V at the (10-12)[1-210] symmetric tilt grain boundary in hcp Ru, substituting on the most compressed Ru site, one solute atom per 0.69 nm² by r2SCAN (remark: this method missed its lab check) -> segregation energy from a substitutional site in bulk Ru (negative if bound) -0.42 eV